HSE06 predicts that Zr2CrAu [Fm-3m] has a calculated bandgap of 0.00 eV.
DSH gives Ba2ZnH6 [P-3m1, no. 164] (biaxially strained by +2.4% in the (0001) plane) a calculated bandgap of 3.14 eV.
r2SCAN-L predicts that MnAu7 [I4/mmm, no. 139] has a calculated bandgap of 0.00 eV.
HSE06 predicts that SiSn [P-6m2] (+1% biaxial strain in the (0001) plane) has a calculated bandgap of 0.54 eV.